Crystal & Symmetry & Functional & Calculated band gap [eV] \\
\hline
tetragonal TlCuZnSe$_{2}$ & #119 & HSE06 & 1.4 \\
orthorhombic KSrPdSb & #40 & HSE06 & 0.7 \\